| Compound | Symmetry | Case | Functional | Mean distance to the nearest neighbour [Å] | Mean distance from the Si site to its 4 nearest neighbours [Å] |
|---|---|---|---|---|---|
| YLuSi2O7 | C2 | on the lattice of YLuGe2O7 | r2SCAN | 1.769 | 1.655 |